DFT results

Q: What does AM05 give for rhombohedral Li2RhPtGa4(10-10) [R-3m, No. 166] (t_film = 6.3 Å)?
A: The average DOS within approximately ±0.2 eV of the Fermi level is 0.457 states/eV per atom.